{"formula": "beryllium peroxide", "sg": "Pa-3, no. 205", "xc": "r2SCAN", "volume [Å³ per atom]": 7}
{"formula": "InGaAlN3", "sg": "P3m1", "case": "-1% uniaxial strain along [0001]", "xc": "PBEsol", "volume [Å³ per atom]": 12}